When the metal atom (of those within 4 Å) whose 1s level changes most at an O vacancy (charge +2) in amorphous InGaZnO4 quenched at 270 K/ps is calculated with DFT-r2SCAN (remark: such values missed their lab check, which had only other elements; a learned potential made the glass; some sites aren't minima in HSE06; some sites include a lasting rearrangement of the glass), the size of the quadrupole coupling C_Q of ¹¹⁵In (mean over 13 sites where that is In) is 290 MHz, the size of the quadrupole coupling C_Q of ¹¹⁵In (lowest of 13 sites where that is In) is 131 MHz, the size of the quadrupole coupling C_Q of ¹¹⁵In (highest of 13 sites where that is In) is 504 MHz, the scatter (1σ) of the size of the quadrupole coupling C_Q of ¹¹⁵In (over 13 sites where that is In) is 104 MHz, the size of the quadrupole coupling C_Q of ¹¹⁵In (mean over the 4 sites where it's bonded to 4 O) is 375 MHz and the size of the quadrupole coupling C_Q of ¹¹⁵In (mean over the 7 sites where it's bonded to 5 O) is 272 MHz.